When Mo2ReSe6 (Cm) is calculated with MS-B86bl, the computed E_g is 0.00 eV.
When I2 Rb1 (I4/mmm) is calculated with HSE06, the computed E_g is 2.70 eV.
We ran HSE06 on SrPo (Fm-3m) and found that its computed E_g is 2.24 eV.
We ran r2SCAN on the (110) surface of CuAuSn (F-43m) (6.4 Å film) and found that its computed E_g is 0.00 eV.
We ran HSE12s on Hf1 S6 Ti1 Zr1 (Cm) and found that its computed E_g is 1.44 eV.
When Hf1 S6 Ta1 Zr1 (P312) is calculated with rVV10, the computed E_g is 0.00 eV.
When a (110)-oriented Al3 Nb1 Ni2 surface (P4/mmm) (film 4.0 angstroms in thickness) is calculated with HSE06, the computed E_g is 0.00 eV.
When the (100) surface of MgPb2SSe2 (Imm2) (8.1 Å film) is calculated with LDA, the computed E_g is 1.38 eV.
When a (100)-oriented Mg1 Ni1 Si1 surface (P4/nmm) (film 9.6 angstroms in thickness) is calculated with PBEsol, the computed E_g is 0.00 eV.
When a (110)-oriented Br4 I1 Tl5 surface (C2/m) (film 8.9 angstroms in thickness) is calculated with mBEEF, the computed E_g is 3.24 eV.
When Ag2SnSTe2 (Cmc21) is calculated with r2SCAN, the computed E_g is 0.17 eV.
When a (100)-oriented Ag1 Au1 Cl6 Fr2 surface (I4/mmm) (film 3.6 angstroms in thickness) is calculated with HISS, the computed E_g is 3.21 eV.